{"formula": "O vacancy with added H near the interface of SiO2 on the polar faces of GaN", "case": "amorphous SiO2 on GaN(0001) (Ga face), interface no. 1, 1.2 Å from the interface into the SiO2", "xc": "HISS", "remark": "one site in one model; includes a wider rearrangement of the stack; the same calculation in HSE06 missed its lab check", "E(+1/-1) − EV, with EV of GaN [eV]": 3.47}
{"formula": "N vacancy close to the GaN(0001)/Al2SiO5 interface", "case": "6.1 Å into the GaN from interface 2 (N-face (000-1) GaN against Al2SiO5), site bonded to 4 Ga", "xc": "HSE06", "remark": "one site in one model; a metastable level; this method missed its lab check", "E(+2/+1) − EV, with EV of GaN [eV]": 0.76, "thermodynamic transition level (+2/+1), energy below the conduction band edge of GaN [eV]": 2.45, "defect level (+2/+1) above EV of a-Al2SiO5 [eV]": 1.71, "conduction band minimum of amorphous Al2SiO5 minus the (+2/+1) charge transition level [eV]": 4.01, "E(0/-1) − EV, with EV of GaN [eV]": 3.21, "thermodynamic transition level (0/-1), energy below the conduction band edge of GaN [eV]": 0.00}
{"formula": "near-interface Ga vacancy in a pseudomorphic Al0.5Ga0.5N/GaN(0001) heterostructure", "case": "GaN (000-1) N-face against Al0.5Ga0.5N, interface 2, 3.5 Å into Al0.5Ga0.5N, site bonded to 4 N", "xc": "HSE06", "remark": "one site in one model; a metastable level; a broken-symmetry spin state; this method missed its lab check", "E(+1/0) − EV, with EV of GaN [eV]": 0.52, "thermodynamic transition level (+1/0), energy below the conduction band edge of GaN [eV]": 2.69, "E(+1/0) − EV, with EV of Al0.5Ga0.5N [eV]": 0.94, "thermodynamic transition level (+1/0), energy below the conduction band edge of Al0.5Ga0.5N [eV]": 3.21}
{"formula": "C_N near the interface of the Si3N4-capped polar faces of GaN", "case": "1.4 Å from the Si3N4/Ga-face GaN(0001) interface (interface 1), on the GaN side", "xc": "HISS", "remark": "one site in one model; the same calculation in HSE06 missed its lab check", "E(+1/0) − EV, with EV of GaN [eV]": 0.62, "E(0/-1) − EV, with EV of GaN [eV]": 1.39}
{"formula": "near-interface Ga vacancy in a pseudomorphic Al0.25Ga0.75N/GaN(0001) heterostructure", "case": "GaN (000-1) N-face against Al0.25Ga0.75N, interface 2, 3.5 Å into Al0.25Ga0.75N, site bonded to 4 N", "xc": "TASK", "remark": "one site in one model; one charge is only metastable; the defect moves or rebonds away from this site; includes a wider rearrangement of the stack; the same calculation in HSE06 missed its lab check", "E(+4/+3) − EV, with EV of GaN [eV]": -0.55, "E(+3/0) − EV, with EV of GaN [eV]": -0.03}
{"formula": "V_N–2H complex near the Al2O3/GaN(0001) interface", "case": "0.9 Å from the Al2O3/N-face GaN(000-1) interface (interface 2), on the GaN side", "xc": "r2SCAN", "remark": "one site in one model; one charge is only metastable; the same calculation in HSE06 missed its lab check", "E(+3/+2) − EV, with EV of GaN [eV]": 2.42, "E(+1/0) − EV, with EV of GaN [eV]": 2.87, "E(+1/-1) − EV, with EV of GaN [eV]": 2.71, "E(0/-1) − EV, with EV of GaN [eV]": 2.55}
{"formula": "an O vacancy near the interface of HfO2 on GaN(0001)", "case": "1.5 Å into the amorphous HfO2 from interface 2, the N face, (000-1), of GaN against HfO2, at a site bonded to 3 Hf", "xc": "r2SCAN", "remark": "one site in one model; one charge is only metastable; the glass itself may hold the carrier; a nearby site is lower; a lower state of another sort isn't counted; the defect moves or rebonds away from this site; a lower structure may be missing; the same calculation in HSE06 missed its lab check", "E(+2/+1) − EV, with EV of GaN [eV]": -0.30}